crystal, symmetry, system, functional, computed band gap [eV]
Y6Ag4AlGa, C2/m, +0.8% biaxial strain in the (010) plane, r2SCAN+rVV10, 0.00
Sn2PtSe6, C2/m, +2% biaxial strain in the (001) plane, HSEsol, 0.84